DFT results

HSE03 predicts that a (100)-oriented tetragonal WCoNi$_2$ surface (space group I4/mmm, #139) (5.2 Å slab) has a calculated band gap of 0.00 eV.
SCAN predicts that orthorhombic RuCo$_2$Ni$_3$Al$_6$ (space group Pmm2, #25) has a net moment of 0.11 μB/atom.
PET-OMat-S (machine-learned potential) predicts that Pt2CoRu5Al8 (space group I4/mmm) has a shear modulus (Hill average) of 94.87 GPa, a Young's modulus (Hill average) of 243.8 GPa, a highest zone-centre vibration of the computed cell of 365.9 cm⁻¹, an energy of mixing from PtCo3Al4 and PtRu3Al4 in the P4/mmm structure of -9.561 meV/atom, a Poisson's ratio (Hill average) of 0.285 and a longitudinal speed of sound in a polycrystal of 5.939 km/s.
TASK gives a (100)-oriented film of K$_2$CdSiTe$_4$ (thickness ≈ 13 Å, indices referred to the ordered cell) an electron affinity of 3.27 eV.
HISS predicts that a (100)-oriented tetragonal K$_2$MnI$_5$ surface (space group I4mm, #107) (8.3 Å slab) has an electron affinity of 5.89 eV.
DFT-HSE06 predicts that trigonal ordered Mg$_{0.125}$Cd$_{0.875}$O (space group P3m1, #156) has a calculated widest gap near the Fermi level of 1.460 eV and a calculated gap between filled and empty levels of 1.460 eV.
HISS gives a neutral vacant zirconium site in tetragonal ZrTi$_5$C$_6$ (space group P4/mmm, #123) (supercell of 48 atoms) a density of states within about 0.4 eV of the Fermi level of 0.128 states/eV per atom.
DFT-r2SCAN gives a (110)-oriented monoclinic CuSnBiTe$_3$ surface (space group P2$_1$/m, #11) (7.7 Å slab) (remark: doubtful: it includes the strain energy of another functional's geometry) a surface energy of 0.20 J/m2.
SevenNet-0+D3(BJ) (machine-learned potential) predicts that wolframite-type gallium tantalate (space group P2/c, #13) has a shear modulus (Hill average) of 79.31 GPa, a Young's modulus (Hill average) of 209.4 GPa, a Poisson's ratio (Hill average) of 0.320, a longitudinal speed of sound in a polycrystal of 6.088 km/s, a transverse speed of sound in a polycrystal of 3.130 km/s and an elastic Debye temperature of 472.8 K.
DFT-PBEsol gives monoclinic ordered Ag$_2$HfS$_2$Te$_{0.5}$Se$_{0.5}$ (space group Cm, #8) an energy of mixing from Ag2HfS2Se and Ag2HfS2Te in the C2/m structure of 8.562 meV/atom.
DFT-HSE06 gives a (001)-oriented tetragonal Ca$_2$RhN$_2$ surface (space group I4/mmm, #139) (18.4 Å slab) a density of states within about 0.2 eV of the Fermi level of 0.503 states/eV per atom.
r²SCAN+D3(BJ)-ATM+SOC gives a neutral interstitial hydrogen atom in tetragonal YRu$_2$Zn$_2$C (space group P4/mmm, #123) (vs. pure elements, 24 atoms/cell) a defect formation energy of -0.02 eV.
DFT-r2SCAN predicts that a (100)-oriented monoclinic TlCuBiCl$_6$ surface (space group C2, #5) (13.8 Å slab) has a net moment of 0.11 μB/atom.
DFT-r2SCAN gives silver incorporated on the gold sublattice (7-fold site) in monoclinic Au$_3$Sn$_2$Sb$_2$ (space group C2/m, #12) (on 1 of 12 sublattice sites) a substitution energy of 0.48 eV.
DFT-HSE06 gives the (11-20) surface of LuTlPo2 (space group R-3m) (6.6 Å film) an ionization energy of 4.45 eV.
DFT (LDA) predicts that arsenic incorporated on the silicon sublattice (site 3 of 9) in monoclinic ordered Sn$_{0.4375}$Si$_{0.5625}$ (space group Cm, #8) (on 1 of 27 sublattice sites) (remark: doubtful: it includes the strain energy of another functional's geometry) has a substitution energy of 0.09 eV.